Simulation summary

We ran DFT (r2SCAN) on a dilute solid solution of germanium in alpha-titanium aluminum carbide 312 and found that its Al-site substitutional solution enthalpy of Ge is -1.27 eV, its enthalpy of solution of Ge substituting for Al at the solubility limit is -0.07 eV and its ΔV per Ge-for-Al substitution is -1.9 Å³.